{"formula": "cubic Al2Sc", "sg": "Fd-3m, #227", "case": "complex formed by a Sc vacancy defect and a C interstitial, in a hole beside the vacant site", "xc": "r2SCAN", "remark": "not checked against measurements", "formation energy relative to that of another arrangement of the same pair [eV]": -0.06, "formation energy relative to the most stable C site in the extreme Al-rich limit, where a native defect has zero formation energy [eV]": 0.90, "formation energy relative to the most stable C site in the extreme Sc-rich limit, where a native defect has zero formation energy [eV]": 3.02, "formation energy above that of the most favorable C site, for chemical potentials at the middle of their allowed range [eV]": 1.96}